{"formula": "CN2Zr3", "sg": "#164", "xc": "PBEsol", "E_form [eV per atom]": -1.65}
{"formula": "VCrAs2", "sg": "Pmc21", "case": "(110) surface, 14.4 Å film", "xc": "PBEsol", "calculated E_gap [eV]": 0.00}